compound & case & functional & remark & result \\
\hline
the gas-phase oxidative addition Ni(CO)3 + CH3CH2I → Ni(C2H5)I(CO)3 & - & CCSD(T)//ωB97X-D3(BJ) & the same calculation in ωB97M-V missed its lab check on transition metals' reaction enthalpies; a large T1 diagnostic; the path may end in a higher isomer of the product & reaction enthalpy ΔH_r (298 K) -34.3 kJ mol⁻¹ \\
gas-phase reaction NH3 + cyclo[CH2SiH2CH2SiH2] → CH3SiH2CH2SiH2NH2 & second reactant: a molecular model of a carbosilane ring of two Si; surface modeled: a low-k organosilicate & PW6B95-D3(BJ)//ωB97X-D3(BJ) & not checked against measurements & reaction enthalpy ΔH_r (298 K) -123.5 kJ mol⁻¹ \\
gas-phase reaction MoO2Cl2 + C6H5OH → MoO(OC6H5)(OH)Cl2 & second reactant: a molecular model of a phenolic hydroxyl; surface modeled: an oxidised carbon mask, or a resist & ωB97M-V//ωB97X-D3(BJ) & not checked against measurements & reaction enthalpy ΔH_r (298 K) -15.6 kJ mol⁻¹; Gibbs free energy of the products relative to the reactants at 100 °C and 1 bar 48.8 kJ mol⁻¹; Gibbs free energy of the products relative to the reactants at 200 °C and 1 bar 67.1 kJ mol⁻¹; Gibbs free energy of the products relative to the reactants at 300 °C and 1 bar 85.3 kJ mol⁻¹; Gibbs free energy of the products relative to the reactants at 400 °C and 1 bar 103.4 kJ mol⁻¹ \\
protonolysis reaction RhCl(PF₃)₂(g) + CH₃OH(g) → Rh(CH₃O)(PF₃)₂(g) + HCl(g) & - & CCSD(T)//ωB97X-D3(BJ) & the same calculation in ωB97M-V missed its lab check on transition metals' reaction enthalpies & reaction enthalpy ΔH_r (298 K) 56.3 kJ mol⁻¹ \\